Simulation summary

At the r2SCAN level, a two-dimensional structure of tin monoxide (+4.8% uniaxial strain along a shortest lattice vector) shows an electron affinity (EA) of 2.33 eV.